Simulation summary

crystal & symmetry & system & theory & remark & ionization potential (IP) [eV] & measured \\
\hline
Cu₂CdSiSe₃Te & #8 & (010)-oriented surface, 8.2 Å thin film & DFT-HSE06 & - & 6.1 & - \\
BC8 Si & - & (110)-oriented surface, H-terminated 9.3 Å slab & DFT (LDA) & - & 4.6 & - \\
WMoS2Se2 & C2/m & sheet, 1 layer & r2SCAN+D3(BJ) & doubtful & 5.4 & - \\
YTaN₂O & #26 & (010)-oriented surface, 12.2 Å thin film & AM05 & - & 4.9 & - \\
In₅GaTeSe₅ & #8 & ultrathin sheet, layer count 1 & r2SCAN+D3(BJ) & doubtful & 5.9 & - \\
ScOI & - & Br substituting for I (2-fold site) in a sheet, 25% Br & DFT-PBEsol & doubtful & 5.8 & - \\
K2Mg2Si2O7 & P-31m & (10-10) surface, 4.4 Å film & SOGGA & - & 4.0 & - \\
NaO₂Br & #14 & (010)-oriented surface, 17.0 Å thin film & DFT-r2SCAN & - & 4.9 & - \\
KAuSe & #63 & (010)-oriented surface, 16.3 Å thin film & r2SCAN+D3(BJ) & - & 4.5 & - \\
InP & P42/mnm & (001) surface, 14.6 Å film & DFT-PBEsol & - & 5.1 & InP (F-43m): ionisation energy = 5.7 eV (photoemission threshold) \\
Ag₂MnCr₂S₆ & #12 & (010)-oriented surface, 10.2 Å thin film & DFT-r2SCAN & - & 5.4 & - \\
Rb₂TeCl₂Br₄ & #87 & (101)-oriented surface, 12.2 Å thin film & rev-vdW-DF2 & - & 6.3 & - \\
K₂NiF₆ & #225 & (111)-oriented surface, 14.0 Å thin film & v2-sregTM & - & 7.9 & - \\
RbLi₂F₃ & #139 & (100)-oriented surface, 9.6 Å thin film & DFT-PBEsol & - & 6.9 & - \\
Al5As3Sb2 & R3m & (11-20) surface, 6.2 Å film & DFT-HSE06 & - & 5.5 & - \\
Cs₄RuO₄ & #87 & (100)-oriented surface, 8.5 Å thin film & DFT-r2SCAN & not the ground state & 1.7 & - \\